First-principles data

r2SCAN+rVV10 predicts that the etch step (*N)2(*NH)Si(NH2) + HF(g) + H2O(g) → (*N)2SiF(NH2)···*NH2 + H2O(g) (HF adding across the Si-N back bond (to *NH), with H2O as the proton's relay) on amorphous Si3N4 substrate covered with NH2 at 4.3 per nm² and NH at 4.3 per nm² (the Si atom with initial neighbours N 1.71 Å, N 1.71 Å, N 1.81 Å, N 1.85 Å, 1.16 nm² slab cell) (remark: its edge-sharing tetrahedra may be unusually reactive; one patch of a glass that a learned potential made; one site of one small amorphous model; other bonds change too; the surface is metastable, as it has a lower form) has a zero-point correction to the reaction energy (from the separated reactants to the separated products) of 0.15 eV.
HSE06 on r2SCAN geometries predicts that an O atom (bonded to 3 Ga; 2.57 Å from the defect) at an O vacancy holding one H (charge +1; as H on metal; the missing O was bonded to 3 Ga; nearest metals Ga at 1.8 Å, Ga at 2.2 Å, Ga at 2.3 Å, Ga at 3.1 Å and Ga at 3.6 Å) in Ga2O3 with an amorphous structure (remark: such values missed their lab check; a learned potential made the glass) has a quadrupole coupling C_Q of ¹⁷O of 5.80 MHz.
RPBE on rescaled r2SCAN geometries gives the V_Ti–I complex in TiSi2 (Cmcm, orthorhombic) (I coordinated by 10 Si and 3 Ti, one Si displaced from its own site onto the Ti sublattice, vacancy formation energy included, I referenced to I2 gas and removed Ti to elemental Ti) (remark: not checked against measurements) a solution energy (without zero-point energy) of 7.93 eV and a solution energy (with zero-point energy from r2SCAN) of 7.96 eV.
r2SCAN+rVV10 gives a short-circuited VN(001)/KNbO3(001)/VN(001) heterostructure with KNbO3 in the tetragonal P4mm phase (16 cation planes thick, ending in NbO2 below and KO above, rock-salt VN strained to fit the film, started as one domain, polarized away from the top interface, planes counted from the interface that the polarization points away from) (remark: not checked against measurements) a mean cation Bader charge in cation plane 1 of 0.81 e, a mean cation Bader charge in cation plane 2 of 2.72 e, a mean cation Bader charge in cation plane 3 of 0.83 e, a mean cation Bader charge in cation plane 4 of 2.80 e, a mean cation Bader charge in cation plane 5 of 0.83 e and a mean cation Bader charge in cation plane 6 of 2.83 e.
RPBE//r2SCAN+rVV10 gives the etch step (*O)SiF2(CH3) + HF(g) → *OH + SiF3(CH3)(g) (HF breaking the last Si-O back bond) on α-cristobalite SiO2 cut along the (101) plane and hydroxylated to 4.9 Q³ Si–OH groups per nm² (1.63 nm² surface cell) (remark: not checked against measurements) an adsorption energy before reaction (negative if bound) of -0.28 eV, a reaction energy (from the separated reactants to the separated products) of -0.35 eV, a reaction energy (from the separated reactants to the adsorbed products, before desorption) of -0.29 eV and a desorption energy of the gaseous product of -0.06 eV.
RPBE at r2SCAN's lattice predicts that a Cl_Se-In_Zn pair in zincblende ZnSe (F-43m, cubic) (charge 0, Cs symmetry, local vibrational mode: the only one) (remark: the structure may be metastable in r2SCAN) has a harmonic wavenumber (64-site cell, one k-point) of 261 cm-1.
r2SCAN+rVV10 predicts that monolayer α-In2Se3-type In2SSe2 whose planes run Se, In, S, In, Se from the bottom (uniform P reversal with clamped lattice, initial state with the 4-coordinated metal below and the 6-coordinated metal above, s the all-atom path length) (remark: not checked against measurements) has an electrostatic potential step at s = 0.3 Å (vacuum above minus below) of -1.49 V, an electrostatic potential step at s = 0.6 Å (vacuum above minus below) of -1.43 V, an electrostatic potential step at s = 0.9 Å (vacuum above minus below) of -1.33 V, an electrostatic potential step at s = 1.21 Å (vacuum above minus below) of -1.16 V, an electrostatic potential step at s = 1.52 Å (vacuum above minus below) of -0.95 V and an electrostatic potential step at s = 1.86 Å (vacuum above minus below) of -0.70 V.
PBEsol predicts that Nb segregant at the Ti-terminated Ir(111)/TiN(111) coincidence interface (interfacial solute density of one atom per 1.02 nm², 16:13 surface cells in coincidence at 13.9°, TiN side strained by 0.8% and 0.8%) (remark: not checked against measurements; an idealized interface, with no sites tried inside the TiN) has a segregation energy from a substitutional site in bulk Ir (negative if bound) (most stable site) of 0.12 eV.
r2SCAN+rVV10 predicts that a free-standing (0001) film of 10 cation layers cut from wurtzite (P63mc) AlN (bare) (remark: this method missed its lab check; the relaxation didn't fully converge) has a change from the bulk in the spacing between cation layers 7 and 8 (counted from the polarization's positive face) of -0.6 %, a change from the bulk in the spacing between cation layers 8 and 9 (counted from the polarization's positive face) of -0.4 % and a change from the bulk in the spacing between cation layers 9 and 10 (counted from the polarization's positive face) of -0.6 %.
detailed balance with unit sticking on rev-vdW-DF2 gives SiBr3CH3 adsorbed on the Si-terminated HfSi(210) surface (b < c < a) (remark: this method missed its lab check on binding energies) a log10 of the desorption rate constant in s⁻¹ (200 °C) of 8.0, a log10 of the desorption rate constant in s⁻¹ (300 °C) of 9.4 and a log10 of the desorption rate constant in s⁻¹ (400 °C) of 10.4.
binary-encounter-Bethe (BEB) theory on G0W0 levels//ωB97X-D3(BJ) predicts that gaseous SbCl2(OtBu) (name: (tert-butoxo)dichloroantimony) (remark: not checked against measurements) has an electron energy at the peak of the ionization cross section of 71 eV.
r²SCAN gives migration of the phosphorus interstitial in NbSi2 (P6222, hexagonal) (kick-out of Si by P, highest saddle for diffusion along [001], P coordinated by 4 Si and 5 Nb, host Si atoms displaced from their lattice sites) a Bader charge of P of -1.20 e and a Bader volume of P of 16.3 Å³.
RPBE on rescaled r2SCAN geometries gives a free-standing 1.94 nm thick (100) film of IrSi (Pnma) (21 atomic layers, both faces Si-terminated and cut 1.00 Å above the next Ir layer, 300 K, current along [010]) (remark: not checked against measurements) a ballistic conductance per width of 15.3 G₀/nm, a ballistic conductance per cross-sectional area of 0.606 ×10¹⁵ S/m², a ratio to the bulk's ballistic conductance per area of 0.897 and a ratio to the bulk's conductivity (at the same constant relaxation time) of 0.763.
ωB97M-V/SMD//B3LYP-D4 gives the first intermediate in the aqueous cleavage of the Ge-O bond of Ge(OH)3-OSiH3 (a cluster model of SiGe's oxide) by HF (2 further explicit waters, etchant at 1 mol/L, associative path; at this point: adduct) a Ge-O Wiberg bond order (bond to the leaving group) of 0.51, an intrinsic atomic orbital charge on the central Ge of 1.76 e, an intrinsic atomic orbital charge on the leaving O of -0.95 e and a Ge-F Wiberg bond order (new bond) of 0.48.
r²SCAN predicts that Cr_Ta in Ta4N3 (I4/mmm, tetragonal) (NaCl-type lattice with ordered vacancies, most favourable of the nonequivalent sites) has a Bader charge of Cr of 1.22 e, a magnetic moment of Cr of 2.51 μB, a relaxation volume of -2.5 Å³ and a shortest Cr-N distance of 2.11 Å.
HSE06 on r2SCAN geometries predicts that the recoil ejection of Br from the surface of hydroxylated monoclinic HfO2(001), with 7.6 bridging OH per nm², then modified (OH replaced by Br: 3.8 per nm²) (Br sitting 0.87 Å below the top atom, 2-fold coordinated to substrate Hf, kicked straight out along the normal, lateral cell area 1.06 nm², 0 K) (remark: not checked against measurements) has a frozen-atom removal energy (to take neutral Br far away with every atom frozen) of 5.28 eV.
LAK on r2SCAN geometries gives an O atom (bonded to 3 In and 1 Ga at 1.86 to 2.32 Å) in non-crystalline In-Ga oxide of metal composition In:Ga = 2:1 (quenched sample no. 7, free of defects) (remark: such values missed their lab check; a learned potential made the glass) a quadrupole coupling C_Q of ¹⁷O of 2.98 MHz.
r²SCAN predicts that a Zn atom (bonded to 4 O; 2.05 Å from the defect) at an O vacancy with one H 3.6 Å away (charge -1; as H on metal; the missing O was bonded to 1 In and 3 Zn; the metals nearest to the vacant site are In at 2.0 Å, Zn at 2.1 Å, In at 2.4 Å, In at 2.6 Å and Zn at 3.1 Å) in non-crystalline In-Zn oxide of metal composition In:Zn = 1:1 (remark: such values missed their lab check; a learned potential made the glass; it may ionize in a larger cell; metals trap two of the electrons, and in HSE06 such forms are almost never as stable as charge +1) has a quadrupole coupling C_Q of ⁶⁷Zn of 18.6 MHz and a field-gradient asymmetry η of 0.43.
r2SCAN+rVV10//rev-vdW-DF2 gives loss of a (CH3)3CN ligand from adsorbed Mo((CH3)3CN)2Cl2 to give adsorbed Mo((CH3)3CN)Cl2 and adsorbed (CH3)3CN on Mo(110) carrying 11.4 O per nm² (surface cell area 1.75 nm²) (remark: the same calculation in rev-vdW-DF2 missed its lab check on clean surfaces' barriers; the layer has a lower arrangement that the search missed; the layer rearranges into a higher form than its reference, and a lower one may exist; the clean surface was searched harder than the layer) an energy of the transition state less that on the clean surface, both relative to the gas of 4.06 eV.
G0W0@ωB97X-D3(BJ)//ωB97X-D3(BJ) gives gaseous RhCl(OH) (name: chloro(hydroxo)rhodium) (remark: not checked against measurements) a binding energy of occupied level 1 (counted from the highest, with levels of like energy grouped) of 9.9 eV, a binding energy of occupied level 2 (counted from the highest, with levels of like energy grouped) of 10.2 eV, a binding energy of occupied level 3 (counted from the highest, with levels of like energy grouped) of 10.4 eV, a binding energy of occupied level 4 (counted from the highest, with levels of like energy grouped) of 10.8 eV, a binding energy of occupied level 5 (counted from the highest, with levels of like energy grouped) of 11.3 eV and a binding energy of occupied level 6 (counted from the highest, with levels of like energy grouped) of 11.5 eV.
rev-vdW-DF2 with spin-orbit coupling gives a bilayer of GaSe-type In2SSe (Se-In-In-S from the bottom) on GaSe-type In2SSe (S-In-In-Se from the bottom) in AbbA BccB stacking (sites lettered from the bottom, anions in capitals) (remark: not checked against measurements) a calculated band gap of 1.04 eV.
rev-vdW-DF2 gives the transition state for diffusion of H into the TiN(100) surface (H overlayer of 9.8 nm⁻² (7/cell), least-bound adatom between its lowest-energy sites at depth ≤ 2.15 Å and at 2.15–4.3 Å, the rest remaining on the surface) a height of H above the clean surface's top atoms of -3.50 Å, a distance from H to the nearest N of 1.37 Å, a distance from H to the nearest Ti of 1.78 Å, a distance from H to the nearest other H of the layer of 4.70 Å and a Bader charge of H of -0.10 e.
PBEsol on rescaled r2SCAN geometries gives cleavage through a sheet of interstitial H in the (0001) plane of Ru (P63/mmc) (7.9 H per nm² or 1 per 2 primitive cells of the plane, neutral cell, cut between atomic planes 2.13 Å apart) (remark: not checked against measurements) a relaxed work of separation (both faces together) of 4.93 J/m².
RPBE//r2SCAN+rVV10 predicts that the etch step (*Ge)2(*GeH)Si(OH) + HCl(g) → (*Ge)(*GeH)SiCl(OH) + *GeH (HCl breaking the Si-Ge back bond) on OH/H-terminated Si0.5Ge0.5(100) (OH on Si and H on Ge in each dimer, alternating sides of the row) (Si site with initial bond lengths Si-O 1.66 Å and Si-Ge 2.38, 2.39, 2.46 Å, breaking the 2.39 Å bond, 1.22 nm² cell) (remark: not checked against measurements; one random arrangement of the alloy) has an adsorption energy before reaction (negative if bound) of -0.15 eV and a reaction energy (from the separated reactants to the product) of 0.10 eV.
r2SCAN on r2SCAN+rVV10 geometries gives a vacuum-separated ZrO2 (101) slab containing 6 cation planes and constructed from the tetragonal structure (space group P42/nmc) (indexed on a 3.6 × 3.6 × 5.2 Å cell, with 2 H2O taken up on each face, doped with 2 Gd for Zr and 1 O vacancy per 45 Å² cell, dopants in the second cation layer) (remark: not checked against measurements; includes a lasting rearrangement of the host) a solution energy (taking up bixbyite Gd2O3 and giving off monoclinic ZrO2) of -0.309 eV per Gd.
PBEsol on r2SCAN geometries predicts that a recoiling S atom in MoS2 (2H polytype, bonded to 3 Mo, 150-atom cell at 0 K, at r2SCAN+rVV10's lattice, kicked along [-1 0.04 0.96 0.42], 4° from pointing at a bonded neighbour, on a line that passes 0.2 Å from the Mo atom 2.4 Å ahead, one trajectory after a recoil of 24.8 eV) (remark: not checked against measurements) has an energy stored in the relaxed damage of 5.59 eV.
HSE06-D3(BJ)//r2SCAN+rVV10 with a ωB97M-V cluster correction predicts that the etch step (*Si)2(*SiCl)SiCl + CF3(g) → (*Si)(*SiCl)SiCl(CF3) + *Si• (CF3• breaking the Si-Si back bond) on Si(100)-(2×1), with one Cl on each dimer atom (1.18 nm² cell) (remark: not checked against measurements) has an adsorption energy before reaction (negative if bound) of -0.10 eV and a reaction energy (from the separated reactants to the product) of -0.03 eV.
LC-ωPBE-D3(BJ)/SMD//B3LYP-D4 gives the Si-Si bond of SiH-Si at a corner of an H-terminated ten-atom silicon cluster (a (111) surface model), oxidized by H2O2 in the presence of NH3 in water (3 more explicit waters, c(etchant) = 1 mol/L, etchant preassembled, oxidation in multiple steps) (remark: this method missed its lab check; the change with temperature is unreliable) a log10 of the Eyring rate per bond in s⁻¹ (80 °C, 1 mol/L of preassociated etchant) of -2.9.
ωB97X-D3(BJ) gives the transition state of the gas-phase protolysis Mo((CH3)3CN)2Cl2 + HI → Mo((CH3)3CN)2ClI + HCl (on the S = 0 spin surface) a H-Cl distance (forming bond) of 1.66 Å and a H-Cl Mayer bond order (forming bond) of 0.32.
r²SCAN gives the In recoil in InP (F-43m, cubic) (one 15.7 eV recoil event along [0.27 -0.77 1] in a 144-atom cell at 0 K, 4-fold coordinated by P, launched 48° from the vector to a bonded neighbour, initial line of flight passing 1.0 Å from the In atom 4.0 Å ahead) (remark: not checked against measurements) an energy stored in the relaxed damage of 5.48 eV.
rev-vdW-DF2 predicts that atomic iodine adsorbed on the Al-terminated (110) surface of Al3Ti with 5.7 preadsorbed Al(CH3) per nm² (surface cell area 1.4 nm²) (remark: the layer has a lower arrangement that the search missed; the search may have missed a lower arrangement of the layer) has a net Bader charge on the adsorbate of -0.67 e, a work function change on adsorption of 0.16 eV and a highest harmonic wavenumber of the adsorbate of 101 cm-1.
r2SCAN+rVV10 predicts that Sr-substituted polar orthorhombic Hf0.5Zr0.5O2 with Sr on 6.25% of cation sites and 3.12% of the O sites vacant to compensate it ((001) film biaxially strained by +2%, one Hf15Zr15Sr2O62 SQS, P reversal in 32 f.u., lowest path found, path unconstrained) (remark: not checked against measurements; the path passes a structure below both polar states) has a switching barrier of 29.5 meV per formula unit.